LaTaNbRu2 (I-4m2) was studied in r²SCAN, where its shortest Nb–Ru distance equals 2.58 angstrom, its shortest Ta–Ru distance equals 2.58 angstrom and its shortest La–Ru distance equals 3.39 angstrom.
Within r²SCAN, SrMn3As3 (P63/m) is found to have a shortest Mn–As distance of 2.48 angstrom and a shortest Sr–As distance of 3.31 angstrom.